DFT results

Calculations on W on the Ni site in L12 Ni3Sn (1 of 24 replaced) with r²SCAN yield a density of electronic states g(E) within roughly 0.4 eV on either side of the Fermi level of 0.720 states/eV per atom.
Calculations on Zr6TiC7 in C2/m with HSE06 yield a density of electronic states g(E) within roughly 0.4 eV on either side of the Fermi level of 0.112 states/eV per atom.